DFT results

| Crystal | System | Method | Remark | C_Q(¹⁷O) [MHz] | Quadrupolar asymmetry parameter η_Q |
|---|---|---|---|---|---|
| amorphous InGaZnO4 of low density (5.24 g/cm³) | O atom (bonded to 2 In and 1 Zn at 1.90 to 2.12 Å), defect-free, quenched sample 2 | DFT-r2SCAN | such values missed their lab check; a learned potential made the glass | 4.07 | 0.75 |